Simulation summary

1. LiLaSbH (P4/nmm): DFT (r2SCAN) closest La–H contact distance 2.48 Å, closest Li–Sb contact distance 2.81 Å
2. RbTlCo2Br8 (P-1): r²SCAN+U+rVV10 shifted to the HSE06 gap real part of the refractive index at 589 nm with the electric field 47° off the b axis 1.94, index of refraction at 589 nm along a principal axis tilted 32° from a 2.29, n(589 nm) at 37° from c 2.57
3. Hf$_3$MgN (Cmcm, #63): DFT (r2SCAN) Hf 5d partial density of states at the Fermi level per eV per Hf atom 0.73, N 2p partial density of states at the Fermi level per eV per N atom 0.064
4. MoV$_3$Zr$_2$ (R$\bar{3}$m, #166): DFT (r2SCAN) bulk resistivity times mean free path along the axis where the product is largest 11.3 ×10⁻¹⁶ Ω m², current spin polarization 5 %
5. HgO (I4/mmm): DFT (r2SCAN) DOS at E$_F$ with SOC 0.23 per eV per atom
6. C$_6$H$_9$N$_5$O$_4$ (P$\bar{1}$, #2): r²SCAN+rVV10 shear modulus G 8.6 GPa, elastic modulus (E) 22.5 GPa, Poisson's ratio (μ) 0.31, D$_{calc}$ 1.68 g/cm³, hydrostatic bulk modulus 15.8 GPa, elastic anisotropy (universal index) 6.8
7. PtCuLa$_2$O$_6$ (P2$_1$/c, #14): r²SCAN+U Curie temp. 24 K, mean-field transition temperature T$_{MF}$ 29 K, paramagnetic Curie–Weiss temperature 29 K, magnon bandwidth 24 meV, spin-wave stiffness 111 meV Å², micromagnetic exchange constant 0.35 pJ/m
8. Ir$_5$Ru$_2$Ni$_2$ (P$\bar{1}$, #2): DFT (r2SCAN) Ni 3d electron count per atom (filled states) 8.8, occupied Ni 3d band center relative to the Fermi level -2.09 eV, Ru 4d electron count per atom (filled states) 7.2, occupied Ru 4d band center relative to the Fermi level -3.32 eV, Ir 5d electron count per atom (filled states) 7.8, occupied Ir 5d band center relative to the Fermi level -3.96 eV
9. Os$_2$SrO$_8$ (C2/m, #12): r²SCAN+rVV10 average volume per atom 16.0 Å³ per atom
10. AlSeO$_4$F (C2/c, #15): DFT (r2SCAN) dE_g/dP 58.5 meV/GPa, calculated band-gap deformation potential dE_g/d ln V -4.51 eV, calculated slope of the minimum direct gap vs. ln(V/V$_0$) -4.51 eV, hydrostatic bulk modulus 77.2 GPa
11. Sr2ZnSbO6 (I4/m): DFT (r2SCAN) net magnetization 0.10 μB/atom
12. PtRh$_2$W (Ama2, #40): DFT (r2SCAN) unscreened Drude ħω_p 2.93 eV, minimum unscreened ħω_p over polarizations 2.28 eV, absorptance averaged over the solar spectrum in the opaque limit 37 %, visible transmittance T$_{vis}$ at a film thickness of 10 nm 9 %, width of the energy range where the principal components of Re ε differ in sign 0.00 eV, absorptive part ε$_2$ of the interband dielectric function averaged from 800 to 2500 nm 48
13. AlNb$_2$Ta$_3$ (Cmmm, #65): DFT (r2SCAN) bulk resistivity times mean free path along the axis where the product is largest 14.7 ×10⁻¹⁶ Ω m²
14. Rh$_4$ThB$_4$ (P4$_2$/nmc, #137): DFT (r2SCAN) (remark: metallic, and in good metals electrons carry most of the heat) bulk-to-shear modulus ratio 2.52, longitudinal sound velocity 6.02 km s⁻¹, transverse wave speed c$_T$ 3.07 km s⁻¹, v$_m$ 3.44 km s⁻¹, Debye temperature (Θ$_D$) 446 K, minimum phonon thermal conductivity 1.3 W/m-K
15. Ir$_2$Lu$_3$Ge$_3$ (Cmcm, #63): DFT (r2SCAN) absorptive part ε$_2$ of the interband dielectric function averaged from 800 to 2500 nm 27
16. Ni$_5$CaSb$_3$ (Cmcm, #63): DFT (r2SCAN) closest Ni–Sb contact distance 2.44 Å, NN Ni–Ni separation 2.52 Å, closest Ca–Sb contact distance 3.26 Å